Task: estimate the transition-state theory on r2SCAN-D4//ωB97M-V result for the gas-phase reaction Y(OMe)3 + NH3 → Y(NH2)(OMe)2 + MeOH (remark: not checked against measurements; the saddle lies below the separated products; the reactants first form a complex; the barrier from the reactants' complex may be much higher).
Answer: decadic logarithm of the rate per molecule (s⁻¹) at T = 200 °C with 100 Pa of the co-reactant -1.3, decadic logarithm of the rate per molecule (s⁻¹) at T = 300 °C with 100 Pa of the co-reactant 0.3 and decadic logarithm of the rate per molecule (s⁻¹) at T = 400 °C with 100 Pa of the co-reactant 1.4

Q: What does transition-state theory on CCSD(T)//PBE0-D3(BJ) give for the gas-phase reaction MoCl6 + NH3 → MoCl5(NH2) + HCl (remark: not checked against measurements; the barrier from the reactants' complex may be much higher)?
A: The decadic logarithm of the rate per molecule (s⁻¹) at T = 200 °C with 100 Pa of the co-reactant is -2.8, the decadic logarithm of the rate per molecule (s⁻¹) at T = 300 °C with 100 Pa of the co-reactant is -1.8 and the decadic logarithm of the rate per molecule (s⁻¹) at T = 400 °C with 100 Pa of the co-reactant is -1.0.